First-principles data

Calculations on a (010)-oriented RuSn4 surface (space group Ccce) with PBEsol yield a work function of 3.83 eV. Calculations on a (211)-oriented C15 ZrZn2 surface with r²SCAN yield a work function of 3.96 eV. With r²SCAN, we obtain for a (123)-oriented Y3Cu2Ga9 surface (space group Immm) a work function of 4.15 eV. With r²SCAN, we obtain for a (012)-oriented Sr2Au5Zn5 surface (space group Pmmm) a work function of 3.28 eV. With r²SCAN, we obtain for a (10-13)-oriented Re2C surface (space group P6_3/mmc) a work function of 4.98 eV. Calculations on a (301)-oriented NdCd6 surface (space group I4/mmm) with r²SCAN yield a work function of 3.97 eV. Calculations on a (111)-oriented ZrRhCu2 surface (space group I4/mmm) with r2SCAN+rVV10 yield a work function of 4.32 eV. Calculations on a (121)-oriented Zr5Ni4Al surface (space group P4/m) (treated as non-magnetic) with r²SCAN yield a work function of 3.80 eV. With r²SCAN, we obtain for the (111) surface of Heusler Co2FeGe (space group Fm-3m) a work function of 4.68 eV. Calculations on a (021)-oriented Ba3Ag3Au2 surface (space group Cmcm) with r²SCAN yield a work function of 2.58 eV. With r²SCAN, we obtain for a (0001)-oriented Ti8C4N surface (space group R-3m) a work function of 4.64 eV. With PBEsol, we obtain for a (0001)-oriented BaIn2Ge2 surface (space group P-3m1) a work function of 4.32 eV.